First-principles data

TiHfN2 (R-3m), interstitial Ga (Ga(i)) / DFT (r2SCAN) (remark: with one N atom pushed out of its site) / ΔV on adding one Ga atom: 26.6 Å³